optB88-vdW//r²SCAN+rVV10 gives an inhibitor layer of benzoic acid (bound by PhCOOH + OH* → C7H5O2* + H2O) on methylated a-SiO$_{2}$ slab modeling SiOCH, bearing 2.8 Si-CH$_{3}$ groups and 1.4 OH groups per nm² (1.45 nm² cell) (remark: r2SCAN+rVV10 missed its lab check on layers' densities and losses; another form might fill its gaps; one patch of a glass that a learned potential made; the slab may have a lower form; this layer may not form) a saturation density of molecules, until sites are exhausted or further molecules bind over 0.6 eV more weakly than the first of 0.7 molecules per nm². rev-vdW-DF2//r²SCAN+rVV10 gives an inhibitor layer of methoxytrimethylsilane (bound by SiMe3(OMe) + H* → SiC3H9* + CH4O) on amorphous Al2O3 with 7.2 OH per nm² (1.11 nm² cell) (remark: r2SCAN+rVV10 missed its lab check on layers' densities and losses; one patch of a glass that a learned potential made; sensitive to the site; the slab has a lower form; this layer may not form) a saturation density of molecules, until sites are exhausted or further molecules bind over 0.5 eV more weakly than the first of 2.7 molecules per nm². rev-vdW-DF2//r²SCAN+rVV10 predicts that an inhibitor layer of (3-aminopropyl)triethoxysilane (bound by APTES → SiC9H22NO3* + ½ H2) on clean (0001) surface of ruthenium (1.57 nm² cell) (remark: r2SCAN+rVV10 missed its lab check on layers' densities and losses) has a saturation density of molecules, until sites are exhausted or further molecules bind over 2.0 eV more weakly than the first of 1.3 molecules per nm². rev-vdW-DF2//r²SCAN+rVV10 predicts that an inhibitor layer of 1-hexene (bound by BuCHCH2 → C6H11* + ½ H2) on clean (111) surface of copper (1.48 nm² cell) (remark: r2SCAN+rVV10 missed its lab check on layers' densities and losses; the full layer is unfavourable at 200 °C and 100 Pa) has a saturation density of molecules, until sites are exhausted or further molecules bind over 0.5 eV more weakly than the first of 2.7 molecules per nm². rev-vdW-DF2//r²SCAN+rVV10 predicts that an inhibitor layer of butanethiol (bound by BuSH → C4H9S* + ½ H2) on clean (110) surface of molybdenum (1.54 nm² cell) (remark: r2SCAN+rVV10 missed its lab check on layers' densities and losses) has a saturation density of molecules, until sites are exhausted or further molecules bind over 2.0 eV more weakly than the first of 5.9 molecules per nm².